Relaxed structures from a DFT study of interstitial Li at the Frank partial of interstitial type in Si (Fd-3m)

They can include metastable forms and reference structures, such as a clean host or a free molecule. Learned potentials proposed many of the starting structures, and made any amorphous part.

The defect in the dipole's cell (LiSi624, charge +1), relaxed in r2SCAN:
625
Lattice="20.0514 -20.3168 -0.0005 20.2121 20.3168 -0.0013 0 0 15.3992" pbc="T T T"
Si 25.357 -12.393 0.021
Si 18.648 -9.758 0.018
Si 14.118 -9.163 0.003
Si 20.897 -9.011 0.039
Si 14.132 -6.771 0.042
Si 25.552 6.8 0.028
Si 18.794 9.022 0.037
Si 25.577 9.191 -0.001
Si 21.042 9.772 0.016
Si 14.335 12.4 0.018
Si 25.371 -10.049 0.058
Si 27.655 -9.521 0.102
Si 27.653 -7.138 0.117
Si 20.919 -6.66 0.078
Si 29.917 -6.56 0.129
Si 23.198 -5.974 0.099
Si 16.366 -5.899 0.067
Si 23.238 -3.598 0.136
Si 16.377 -3.519 0.117
Si 11.797 -2.811 0.12
Si 18.655 -2.74 0.126
Si 21.026 2.753 0.127
Si 27.906 2.841 0.107
Si 23.304 3.537 0.102
Si 16.446 3.606 0.139
Si 23.321 5.919 0.064
Si 16.489 5.981 0.099
Si 9.774 6.562 0.132
Si 18.768 6.671 0.077
Si 12.038 7.144 0.118
Si 12.036 9.526 0.101
Si 14.319 10.057 0.057
Si 29.941 -4.163 0.172
Si 25.527 -2.896 0.167
Si 18.697 -0.368 0.189
Si 20.969 0.381 0.18
Si 14.16 2.895 0.167
Si 9.756 4.166 0.177
Si 25.515 -0.472 0.269
Si 27.832 0.262 0.338
Si 14.17 0.474 0.279
Si 11.91 -0.295 0.425
Si 8.302 -1.339 1.476
Si 31.391 1.356 1.466
Si 6.015 -1.136 1.601
Si 33.68 1.148 1.592
Si 19.749 -19.148 1.75
Si 35.848 -1.946 1.737
Si 33.739 -1.114 1.652
Si 5.956 1.125 1.659
Si 3.846 1.956 1.741
Si 37.815 1.98 1.73
Si 22.09 18.348 1.733
Si 19.944 19.158 1.749
Si 17.563 -15.995 1.834
Si 6.386 -4.766 1.842
Si 8.504 -3.634 1.841
Si 31.199 3.653 1.832
Si 33.316 4.788 1.837
Si 22.131 16.007 1.835
Si 24.119 -16.062 1.871
Si 19.758 -15.203 1.854
Si 26.441 -13.251 1.945
Si 13.084 -13.203 1.865
Si 19.755 -12.872 1.897
Si 15.268 -12.229 1.887
Si 21.989 -12.145 1.92
Si 15.273 -9.872 1.925
Si 10.812 -9.568 1.89
Si 17.501 -9.019 1.946
Si 10.856 -7.19 1.888
Si 33.333 -4.733 1.893
Si 35.627 -4.246 1.866
Si 6.362 4.74 1.9
Si 28.853 7.229 1.884
Si 22.191 9.035 1.944
Si 28.888 9.605 1.889
Si 24.418 9.892 1.923
Si 17.704 12.155 1.917
Si 24.43 12.249 1.886
Si 19.938 12.883 1.896
Si 26.613 13.225 1.865
Si 13.251 13.258 1.942
Si 19.937 15.214 1.853
Si 28.738 -10.439 2.03
Si 22.009 -9.81 1.961
Si 24.284 -9.184 1.985
Si 31 -7.493 2.039
Si 24.304 -6.821 2.021
Si 17.515 -6.657 1.988
Si 26.585 -6.207 2.046
Si 12.977 -6.029 1.971
Si 19.777 -5.886 2.007
Si 12.964 -3.593 2.035
Si 19.802 -3.523 2.049
Si 15.224 -2.735 2.05
Si 24.442 2.769 2.049
Si 19.875 3.533 2.048
Si 26.732 3.686 2.028
Si 19.909 5.896 2.006
Si 26.713 6.11 1.969
Si 13.104 6.209 2.047
Si 22.17 6.673 1.986
Si 15.384 6.828 2.021
Si 8.693 7.498 2.042
Si 15.407 9.191 1.984
Si 17.681 9.82 1.959
Si 10.953 10.444 2.03
Si 26.623 -3.8 2.08
Si 28.901 -3.162 2.132
Si 22.092 -2.804 2.067
Si 22.067 -0.429 2.124
Si 17.563 0.424 2.124
Si 17.588 2.8 2.067
Si 10.79 3.158 2.136
Si 13.067 3.802 2.083
Si 15.298 -0.34 2.177
Si 24.321 0.328 2.171
Li 26.666 1.179 2.311
Si 28.831 -0.721 2.427
Si 10.876 0.72 2.425
Si 8.828 -0.069 3.339
Si 30.874 0.085 3.332
Si 5.038 -1.927 3.547
Si 34.656 1.941 3.54
Si 32.54 -1.588 3.571
Si 2.883 -1.159 3.649
Si 36.81 1.17 3.643
Si 7.156 1.596 3.578
Si 20.761 -18.343 3.679
Si 36.848 -1.143 3.66
Si 2.847 1.154 3.665
Si 18.933 18.353 3.678
Si 20.833 -16.001 3.775
Si 23.049 -15.263 3.798
Si 16.47 -15.227 3.765
Si 16.432 -12.906 3.808
Si 23.078 -12.95 3.842
Si 18.645 -12.099 3.826
Si 11.957 -10.226 3.817
Si 9.707 -6.539 3.803
Si 5.182 -4.216 3.757
Si 9.726 -4.149 3.789
Si 32.251 -3.874 3.815
Si 7.445 3.881 3.821
Si 29.989 4.185 3.781
Si 34.515 4.231 3.753
Si 29.993 6.573 3.803
Si 32.129 7.727 3.794
Si 27.74 10.254 3.816
Si 21.049 12.112 3.824
Si 27.784 12.617 3.795
Si 23.262 12.921 3.807
Si 16.614 12.958 3.839
Si 23.227 15.242 3.766
Si 16.645 15.272 3.794
Si 18.861 16.011 3.774
Si 25.357 -12.393 3.871
Si 25.371 -10.049 3.908
Si 18.648 -9.759 3.868
Si 14.118 -9.162 3.853
Si 20.896 -9.011 3.889
Si 14.132 -6.771 3.892
Si 20.918 -6.66 3.929
Si 23.198 -5.975 3.95
Si 16.366 -5.899 3.917
Si 23.32 5.92 3.916
Si 16.489 5.981 3.949
Si 18.768 6.671 3.928
Si 25.552 6.8 3.903
Si 18.794 9.022 3.887
Si 25.577 9.191 3.853
Si 21.042 9.772 3.866
Si 14.319 10.056 3.907
Si 14.336 12.4 3.868
Si 27.655 -9.521 3.952
Si 27.653 -7.139 3.969
Si 29.917 -6.56 3.979
Si 29.941 -4.163 4.023
Si 23.236 -3.599 3.992
Si 16.377 -3.519 3.968
Si 25.526 -2.901 4.015
Si 11.797 -2.811 3.97
Si 18.654 -2.739 3.979
Si 18.697 -0.367 4.043
Si 21.025 2.754 3.978
Si 14.16 2.895 4.017
Si 27.918 2.869 3.995
Si 23.302 3.539 3.978
Si 16.446 3.606 3.99
Si 9.756 4.166 4.027
Si 9.774 6.562 3.982
Si 12.038 7.144 3.969
Si 12.036 9.526 3.951
Si 20.969 0.382 4.053
Si 14.17 0.474 4.129
Si 25.505 -0.48 4.151
Si 11.91 -0.295 4.275
Si 27.817 0.266 4.338
Si 8.302 -1.339 5.326
Si 31.391 1.356 5.32
Si 33.68 1.148 5.443
Si 6.014 -1.136 5.45
Si 33.741 -1.114 5.5
Si 5.955 1.125 5.508
Si 19.749 -19.148 5.599
Si 35.85 -1.946 5.585
Si 3.846 1.955 5.59
Si 37.815 1.98 5.579
Si 22.09 18.348 5.583
Si 19.944 19.158 5.599
Si 24.118 -16.062 5.72
Si 17.563 -15.995 5.685
Si 19.758 -15.204 5.704
Si 13.083 -13.205 5.716
Si 19.754 -12.873 5.747
Si 15.266 -12.23 5.737
Si 10.81 -9.571 5.741
Si 10.855 -7.193 5.738
Si 6.386 -4.767 5.691
Si 33.333 -4.733 5.744
Si 35.627 -4.246 5.716
Si 8.504 -3.635 5.691
Si 31.194 3.653 5.691
Si 6.362 4.739 5.749
Si 33.312 4.786 5.687
Si 28.841 7.218 5.738
Si 28.887 9.597 5.74
Si 24.429 12.249 5.736
Si 19.938 12.883 5.746
Si 26.613 13.225 5.716
Si 19.937 15.214 5.703
Si 22.131 16.007 5.685
Si 26.441 -13.252 5.795
Si 21.989 -12.145 5.77
Si 15.273 -9.873 5.775
Si 22.008 -9.81 5.811
Si 24.284 -9.184 5.835
Si 17.501 -9.018 5.796
Si 17.516 -6.657 5.838
Si 12.976 -6.03 5.821
Si 26.719 6.057 5.823
Si 22.17 6.673 5.839
Si 22.191 9.034 5.794
Si 15.407 9.191 5.834
Si 17.681 9.819 5.809
Si 24.418 9.893 5.776
Si 17.704 12.154 5.767
Si 13.251 13.258 5.792
Si 28.738 -10.44 5.88
Si 31 -7.493 5.889
Si 24.304 -6.821 5.872
Si 26.584 -6.205 5.896
Si 19.778 -5.883 5.857
Si 26.62 -3.797 5.936
Si 12.964 -3.594 5.885
Si 19.807 -3.519 5.9
Si 22.095 -2.79 5.92
Si 15.224 -2.736 5.9
Si 17.588 2.799 5.917
Si 24.463 2.753 5.903
Si 19.875 3.533 5.901
Si 26.72 3.62 5.899
Si 13.067 3.802 5.933
Si 19.909 5.896 5.856
Si 13.104 6.208 5.897
Si 15.383 6.828 5.871
Si 8.692 7.498 5.891
Si 10.953 10.444 5.88
Si 28.902 -3.169 5.987
Si 22.116 -0.413 5.977
Si 15.297 -0.34 6.027
Si 17.562 0.423 5.976
Si 24.379 0.359 6.037
Si 10.789 3.158 5.987
Si 28.835 -0.741 6.325
Si 10.876 0.72 6.275
Si 8.828 -0.07 7.189
Si 30.884 0.082 7.186
Si 5.037 -1.927 7.397
Si 32.547 -1.589 7.422
Si 7.155 1.595 7.428
Si 34.656 1.94 7.391
Si 20.761 -18.344 7.529
Si 2.883 -1.159 7.499
Si 36.846 -1.144 7.51
Si 2.847 1.153 7.514
Si 36.81 1.17 7.493
Si 18.932 18.353 7.528
Si 20.832 -16.002 7.625
Si 23.049 -15.263 7.648
Si 16.469 -15.228 7.615
Si 5.182 -4.216 7.607
Si 9.726 -4.15 7.639
Si 29.968 4.171 7.636
Si 34.513 4.23 7.603
Si 32.124 7.723 7.644
Si 27.784 12.615 7.645
Si 23.226 15.242 7.616
Si 16.645 15.272 7.644
Si 18.861 16.011 7.623
Si 16.432 -12.906 7.658
Si 23.078 -12.95 7.692
Si 25.357 -12.393 7.721
Si 18.644 -12.099 7.676
Si 11.956 -10.23 7.667
Si 18.648 -9.759 7.718
Si 14.116 -9.164 7.703
Si 20.896 -9.011 7.739
Si 14.132 -6.772 7.742
Si 9.706 -6.54 7.653
Si 32.251 -3.874 7.666
Si 7.444 3.881 7.671
Si 29.989 6.562 7.652
Si 25.557 6.792 7.743
Si 18.794 9.022 7.737
Si 25.578 9.184 7.702
Si 21.042 9.772 7.716
Si 27.739 10.251 7.666
Si 21.049 12.112 7.674
Si 14.335 12.4 7.718
Si 23.261 12.921 7.658
Si 16.614 12.958 7.688
Si 25.371 -10.05 7.758
Si 27.655 -9.521 7.802
Si 27.652 -7.138 7.818
Si 20.919 -6.66 7.779
Si 29.917 -6.561 7.83
Si 23.198 -5.973 7.8
Si 16.366 -5.899 7.767
Si 23.239 -3.597 7.84
Si 16.378 -3.519 7.817
Si 11.797 -2.812 7.82
Si 18.655 -2.739 7.828
Si 21.029 2.751 7.828
Si 27.899 2.83 7.824
Si 23.306 3.535 7.821
Si 16.446 3.605 7.84
Si 23.324 5.915 7.765
Si 16.49 5.981 7.799
Si 9.774 6.562 7.832
Si 18.768 6.671 7.778
Si 12.038 7.143 7.818
Si 12.036 9.525 7.801
Si 14.319 10.056 7.756
Si 29.94 -4.166 7.878
Si 25.525 -2.887 7.868
Si 18.704 -0.367 7.892
Si 20.978 0.379 7.894
Si 14.16 2.895 7.867
Si 9.756 4.165 7.877
Si 25.514 -0.466 7.983
Si 14.17 0.474 7.98
Si 11.91 -0.295 8.126
Si 27.77 0.312 8.134
Si 8.302 -1.339 9.176
Si 31.396 1.357 9.171
Si 6.014 -1.136 9.3
Si 33.683 1.148 9.295
Si 19.749 -19.148 9.449
Si 35.851 -1.947 9.436
Si 33.743 -1.114 9.353
Si 5.955 1.125 9.358
Si 3.845 1.955 9.44
Si 37.815 1.98 9.429
Si 22.09 18.348 9.433
Si 19.943 19.158 9.449
Si 17.562 -15.995 9.534
Si 6.386 -4.767 9.541
Si 8.503 -3.635 9.541
Si 31.192 3.653 9.536
Si 33.31 4.785 9.537
Si 22.131 16.007 9.535
Si 24.118 -16.062 9.57
Si 19.757 -15.204 9.554
Si 26.441 -13.252 9.645
Si 13.082 -13.206 9.565
Si 19.754 -12.873 9.597
Si 15.265 -12.23 9.586
Si 21.988 -12.145 9.619
Si 15.272 -9.873 9.625
Si 10.809 -9.573 9.59
Si 17.501 -9.018 9.646
Si 10.855 -7.194 9.587
Si 33.333 -4.733 9.593
Si 35.628 -4.246 9.566
Si 6.362 4.739 9.599
Si 28.838 7.215 9.585
Si 22.191 9.033 9.644
Si 28.886 9.594 9.589
Si 24.419 9.89 9.623
Si 17.704 12.155 9.616
Si 24.43 12.247 9.586
Si 19.938 12.883 9.595
Si 26.613 13.224 9.565
Si 13.251 13.258 9.642
Si 19.937 15.214 9.553
Si 28.738 -10.44 9.73
Si 22.008 -9.81 9.661
Si 24.284 -9.184 9.685
Si 31.001 -7.496 9.738
Si 24.304 -6.82 9.721
Si 17.516 -6.657 9.688
Si 26.584 -6.203 9.746
Si 12.976 -6.031 9.67
Si 19.778 -5.883 9.707
Si 12.964 -3.594 9.735
Si 19.808 -3.519 9.749
Si 15.224 -2.736 9.749
Si 24.465 2.75 9.749
Si 19.877 3.531 9.748
Si 26.724 3.613 9.735
Si 19.91 5.895 9.705
Si 26.718 6.05 9.669
Si 13.104 6.209 9.746
Si 22.172 6.671 9.686
Si 15.383 6.828 9.72
Si 8.692 7.497 9.741
Si 15.407 9.191 9.683
Si 17.681 9.82 9.659
Si 10.953 10.442 9.729
Si 26.622 -3.795 9.781
Si 28.9 -3.152 9.831
Si 22.095 -2.789 9.767
Si 22.119 -0.412 9.824
Si 17.566 0.423 9.824
Si 17.59 2.799 9.767
Si 10.789 3.158 9.836
Si 13.067 3.802 9.783
Si 15.3 -0.34 9.876
Si 24.383 0.354 9.877
Si 28.82 -0.711 10.119
Si 10.876 0.72 10.124
Si 8.828 -0.07 11.038
Si 30.87 0.08 11.029
Si 5.037 -1.927 11.247
Si 34.658 1.942 11.241
Si 32.539 -1.587 11.271
Si 2.882 -1.159 11.349
Si 36.812 1.17 11.344
Si 7.155 1.595 11.278
Si 20.76 -18.344 11.379
Si 36.847 -1.143 11.36
Si 2.846 1.153 11.365
Si 18.933 18.353 11.379
Si 20.832 -16.002 11.474
Si 23.048 -15.264 11.498
Si 16.469 -15.227 11.465
Si 23.078 -12.95 11.542
Si 16.432 -12.906 11.507
Si 18.644 -12.099 11.526
Si 11.955 -10.23 11.515
Si 9.706 -6.54 11.502
Si 5.182 -4.216 11.457
Si 9.726 -4.15 11.488
Si 32.251 -3.873 11.514
Si 7.444 3.881 11.521
Si 29.968 4.171 11.482
Si 34.513 4.231 11.452
Si 29.989 6.561 11.498
Si 32.124 7.723 11.493
Si 27.739 10.251 11.514
Si 21.049 12.112 11.524
Si 27.784 12.615 11.494
Si 23.261 12.921 11.506
Si 16.614 12.958 11.538
Si 23.226 15.242 11.466
Si 16.645 15.272 11.494
Si 18.861 16.011 11.473
Si 25.357 -12.393 11.571
Si 25.371 -10.05 11.608
Si 18.648 -9.759 11.567
Si 14.116 -9.164 11.552
Si 20.896 -9.011 11.588
Si 14.132 -6.772 11.592
Si 20.919 -6.66 11.628
Si 23.198 -5.973 11.648
Si 16.366 -5.899 11.616
Si 23.324 5.915 11.614
Si 16.49 5.981 11.648
Si 18.768 6.671 11.626
Si 25.558 6.79 11.588
Si 18.794 9.021 11.586
Si 25.578 9.183 11.551
Si 21.042 9.771 11.565
Si 14.319 10.056 11.606
Si 14.336 12.399 11.567
Si 27.654 -9.521 11.651
Si 27.652 -7.138 11.666
Si 29.917 -6.563 11.676
Si 29.94 -4.168 11.713
Si 23.239 -3.597 11.687
Si 16.378 -3.519 11.667
Si 25.525 -2.887 11.713
Si 11.797 -2.812 11.67
Si 18.656 -2.739 11.677
Si 18.704 -0.367 11.741
Si 20.979 0.379 11.74
Si 21.03 2.751 11.677
Si 27.898 2.831 11.667
Si 14.161 2.895 11.717
Si 23.307 3.535 11.663
Si 16.446 3.605 11.688
Si 9.756 4.166 11.727
Si 9.774 6.562 11.681
Si 12.038 7.143 11.668
Si 12.036 9.525 11.651
Si 25.516 -0.466 11.826
Si 14.17 0.474 11.828
Si 11.91 -0.295 11.974
Si 27.773 0.311 11.955
Si 8.302 -1.339 13.025
Si 31.394 1.359 13.013
Si 6.014 -1.136 13.15
Si 33.682 1.149 13.142
Si 33.739 -1.113 13.199
Si 5.955 1.125 13.208
Si 19.749 -19.148 13.3
Si 35.848 -1.946 13.285
Si 3.845 1.955 13.29
Si 37.815 1.98 13.28
Si 22.09 18.348 13.283
Si 19.943 19.158 13.299
Si 24.118 -16.062 13.42
Si 17.563 -15.995 13.384
Si 19.758 -15.204 13.403
Si 13.083 -13.204 13.414
Si 19.754 -12.872 13.446
Si 15.267 -12.229 13.436
Si 10.81 -9.572 13.439
Si 10.855 -7.193 13.437
Si 6.386 -4.767 13.391
Si 33.332 -4.733 13.442
Si 35.627 -4.246 13.415
Si 8.503 -3.634 13.39
Si 31.194 3.655 13.382
Si 6.362 4.739 13.449
Si 33.311 4.787 13.386
Si 28.84 7.217 13.432
Si 28.887 9.596 13.437
Si 24.429 12.249 13.435
Si 19.938 12.883 13.445
Si 26.613 13.225 13.414
Si 19.937 15.214 13.403
Si 22.131 16.007 13.385
Si 26.441 -13.252 13.495
Si 21.989 -12.145 13.469
Si 15.273 -9.872 13.474
Si 22.009 -9.81 13.51
Si 24.284 -9.184 13.535
Si 17.501 -9.018 13.495
Si 17.516 -6.656 13.537
Si 12.976 -6.03 13.52
Si 26.72 6.053 13.515
Si 22.171 6.672 13.533
Si 22.191 9.034 13.493
Si 15.407 9.191 13.533
Si 17.681 9.819 13.508
Si 24.418 9.892 13.47
Si 17.704 12.155 13.466
Si 13.251 13.258 13.491
Si 28.738 -10.44 13.579
Si 31 -7.493 13.587
Si 24.304 -6.821 13.569
Si 26.584 -6.204 13.595
Si 19.778 -5.883 13.556
Si 26.62 -3.796 13.627
Si 12.964 -3.594 13.585
Si 19.808 -3.519 13.597
Si 22.095 -2.79 13.614
Si 15.224 -2.736 13.599
Si 17.589 2.799 13.616
Si 24.466 2.751 13.593
Si 19.876 3.532 13.595
Si 26.722 3.615 13.577
Si 13.067 3.802 13.632
Si 19.909 5.895 13.555
Si 13.104 6.209 13.596
Si 15.384 6.828 13.57
Si 8.692 7.498 13.591
Si 10.953 10.444 13.579
Si 28.904 -3.176 13.672
Si 22.119 -0.413 13.671
Si 15.297 -0.34 13.725
Si 17.562 0.423 13.671
Si 24.384 0.356 13.72
Si 10.79 3.158 13.686
Si 28.857 -0.737 13.906
Si 10.876 0.72 13.974
Si 8.828 -0.07 14.888
Si 30.877 0.083 14.874
Si 5.038 -1.927 15.097
Si 32.542 -1.588 15.12
Si 7.156 1.596 15.128
Si 34.656 1.942 15.09
Si 20.761 -18.343 15.229
Si 2.883 -1.159 15.199
Si 36.845 -1.143 15.21
Si 2.847 1.154 15.215
Si 36.81 1.17 15.194
Si 18.931 18.353 15.229
Si 20.833 -16.001 15.324
Si 23.049 -15.263 15.348
Si 16.47 -15.227 15.314
Si 5.182 -4.216 15.307
Si 9.726 -4.149 15.338
Si 29.979 4.178 15.333
Si 34.515 4.232 15.301
Si 29.992 6.568 15.346
Si 32.128 7.726 15.342
Si 27.784 12.617 15.344
Si 23.227 15.242 15.316
Si 16.645 15.272 15.343
Si 18.861 16.011 15.323
Si 16.433 -12.905 15.357
Si 23.078 -12.95 15.391
Si 18.645 -12.099 15.375
Si 11.957 -10.227 15.365
Si 9.707 -6.539 15.352
Si 32.252 -3.874 15.364
Si 7.445 3.881 15.371
Si 27.74 10.253 15.362
Si 21.049 12.112 15.374
Si 23.262 12.921 15.356
Si 16.614 12.959 15.388
